At the MACE-MPA-0 (machine-learned potential) level, TaPb2ScO6 [Pmm2] (Pmm2 ordering, 67% unlike pairs) shows an ω_max(Γ) of the simulation cell of 786.6 cm-1 and a total energy with respect to the Amm2-ordered phase of -3.064 meV/atom.
At the MACE-MPA-0+D3(BJ) (machine-learned potential) level, Ag2NaPS4 [P-42_1m] shows an ω_max(Γ) of the simulation cell of 518.2 cm-1 and a total energy with respect to the I-42m-ordered phase of 49.98 meV/atom.
According to PET-OMat-S (machine-learned potential), FeAgO2 [Cmcm] (uniaxial [100] strain of +2%) has an ω_max(Γ) of the simulation cell of 629.1 cm-1, an E_strain of 2.572 meV/atom and an applied uniaxial stress (σ > 0 for tension) of 3.143 GPa.
According to SevenNet-l3i5 (machine-learned potential), MnFe2Al [I4/mmm] (+1.5% biaxial strain in the (100) plane) has an ω_max(Γ) of the simulation cell of 398.3 cm-1, an E_strain of 5.029 meV/atom and a mean biaxial stress (tension positive) of 4.517 GPa.